rev-vdW-DF2 gives the reaction MoO2Cl2(g) + 3/2 N2H4(g) → Mo(s) + 3/2 N2(g) + 2 HCl(g) + 2 H2O(g) (remark: this method missed its lab check, putting depositions too far uphill) a ΔE$_{elec}$ of reaction of 0.19 eV, a free energy of reaction, ΔG$_{r}$, at 200 °C and a partial pressure of 1 bar for each gas of -2.10 eV, a free energy of reaction, ΔG$_{r}$, at 300 °C and a partial pressure of 1 bar for each gas of -2.50 eV and a free energy of reaction, ΔG$_{r}$, at 400 °C and a partial pressure of 1 bar for each gas of -2.91 eV.
rev-vdW-DF2//r2SCAN+rVV10 predicts that Zr(NEtMe)4 adsorbed on Si(100)-(2×1), with one H on each dimer atom (coverage 0.42 per nm², intact) (remark: not checked against measurements) has an electronic adsorption energy ΔE$_{ads}$, exothermic negative of -0.67 eV.
r2SCAN+rVV10 gives trisilylamine adsorbed on a free monolayer of MoS2, with one top S in 16 missing (not dissociated, surface concentration 0.72E14 cm-2) (remark: not checked against measurements) an electronic adsorption energy ΔE$_{ads}$, exothermic negative of -0.50 eV.
r2SCAN+rVV10//rev-vdW-DF2 predicts that ring-opening reaction of cyclo[CCCHCH(O)CHCH]* to adsorbed CCHCH(O)CHCHC over Ru(10-15) (remark: not checked against measurements) has an energy of reaction with all species adsorbed separately of -0.15 eV.
r2SCAN+rVV10 gives a Ga DB backed by three N atoms near the GaN(1-100)/SiO$_{2}$ interface (0.7 Å into the GaN from interface 1, total charge 0, reaction: Ga• + H2 → Ga-H + H) (remark: one path at one site in one model; the end was held apart, and is no minimum; not checked against measurements) a formation energy of the final state from the neutral dangling bond and gas-phase H$_{2}$ of 1.22 eV.
HSE06-D3//r2SCAN+rVV10 predicts that BH$_{3}$ on the (0001) face of low-quartz SiO$_{2}$ bearing 9.7 geminal silanol groups per nm² (not dissociated, surface concentration 0.70E14 cm-2) (remark: the same calculation in r2SCAN+rVV10 missed its lab check; counts from the monomer, though the vapour can be largely dimers) has an electronic adsorption energy ΔE$_{ads}$, exothermic negative of -0.97 eV.
scalar-relativistic ωB97M-V predicts that a neutral Pd atom interacting with a neutral Pt atom in vacuum (lowest-energy state found, with respect to the isolated atoms) (remark: not checked against measurements) has a V(r = 0.4 Å) of 8021.0 eV, a V(r = 0.45 Å) of 5562.9 eV, a V(r = 0.5 Å) of 3966.1 eV, a V(r = 0.6 Å) of 2169.3 eV, a V(r = 0.7 Å) of 1245.5 eV and a V(r = 0.8 Å) of 725.6 eV.
r2SCAN + T-matrix and Boltzmann transport predicts that a Ni$_{Si}$ center in zinc-blende GeSi (ordered structure, neutral charge state, defect concentration 1×10²⁰ cm⁻³) (remark: this method missed its lab check; rough, as its electronic state depends on the k-points; the real, disordered material conducts heat much less well) has a lattice contribution to the thermal conductivity at 200 K of 26.0 W/mK, a lattice contribution to the thermal conductivity at 400 K of 19.4 W/mK and a lattice contribution to the thermal conductivity at 600 K of 16.2 W/mK.
HSE06 on r2SCAN geometries gives an O atom (bonded to 2 Ga and 1 Zn; 2.80 Å from the defect) at an O vacancy (charge +2; the missing O was bonded to 2 In and 1 Zn; nearest metals In at 2.0 Å, In at 2.1 Å, Zn at 2.3 Å, Ga at 3.1 Å and Zn at 3.2 Å) in amorphous InGaZnO4 of low density (5.24 g/cm³) (remark: such values missed their lab check; a learned potential made the glass; includes a lasting rearrangement of the glass; the sign means little, as η is near 1) a ¹⁷O quadrupole coupling constant (C_Q) of -3.09 MHz.
ωB97M-V//ωB97X-D3(BJ) predicts that gaseous CoHF2⁺ (rearranged, cation of: difluorohydridocobalt) has a spin multiplicity of the ground state of 4.
r2SCAN on HSE06 geometries predicts that a Hf$_{i}$ center in monoclinic HfO$_{2}$ (charge -1, spin 1/2, about C1 symmetry, nucleus: Hf with 7 O at 2.04 to 2.25 Å, 5.16 Å from the atom with the most spin) (remark: hardly checked against measurements for such a metal; the orbital term is left out, and may be large; the isotropic part lacks core polarization) has an isotropic component of the ¹⁷⁷Hf hyperfine tensor of 19.4 MHz and an axial part (A∥ − A$_{iso}$)/2 of the ¹⁷⁷Hf hyperfine tensor of 0.41 MHz.
r2SCAN-D4//PBE0-D3(BJ) gives the gas-phase reaction YF3 + H2O → YF2(OH) + HF (remark: not checked against measurements) an enthalpy change of the reaction at 298 K of 57.6 kJ mol⁻¹.
rev-vdW-DF2 on r2SCAN+rVV10 geometries gives one He atom in OSG (SiCOH) with one methyl group per three Si atoms (modeled as Si$_{30}$C$_{10}$O$_{55}$H$_{30}$) (site of lowest insertion energy in one supercell, nearest atom of the unperturbed glass 3.09 Å from its center, tightest contact He–H 3.10 Å) (remark: not checked against measurements; the glass is a bond-switching model) a solution energy (relative to the free gas, negative if bound) of -0.05 eV.
HSE06 predicts that the polar orthorhombic Pca2_1 phase of HfO$_{2}$ with 12.5% of its cations replaced by La clustered on neighbouring sites and 3.12% of its O sites vacant for charge compensation (zero stress, Hf$_{28}$La$_{4}$O$_{62}$ supercell, single domain, axis 1 ∥ long axis, axis 3 ∥ P (fluorite reference)) (remark: not checked against measurements; the polar phase is strongly distorted) has a 31 component of the piezoelectric stress tensor e of -0.65 C m⁻², a 32 component of the piezoelectric stress tensor e of -0.94 C m⁻², a 15 component of the piezoelectric stress tensor e of 0.30 C m⁻² and a 24 component of the piezoelectric stress tensor e of 1.11 C m⁻².
r2SCAN+rVV10 predicts that the 8-cation-layer α-Ga$_{2}$O$_{3}$(01-12) slab (corundum, R-3c) in vacuum (indexing cell: 5.0 × 5.0 × 13.4 Å, adsorbates: none) (remark: not checked against measurements) has a separation of cation layers 1 and 2 (layer 1 outermost, mean of the two faces) of 1.376 Å, a separation of cation layers 2 and 3 (layer 1 outermost, mean of the two faces) of 2.169 Å, a separation of cation layers 3 and 4 (layer 1 outermost, mean of the two faces) of 1.513 Å and a separation of cation layers 4 and 5 (layer 1 outermost, mean of the two faces) of 2.105 Å.
r2SCAN+rVV10 predicts that polar orthorhombic (Pca21) ZrO2 with Sc on 6.25% of the cation sites and compensating vacancies on 1.56% of the O sites ((001) film at +3% biaxial strain, one quasi-random Zr30Sc2O63 cell) has a mean Bader charge on Sc atoms of 2.12 e, a mean Bader charge on Zr atoms of 2.69 e and a mean Bader charge on O atoms of -1.35 e.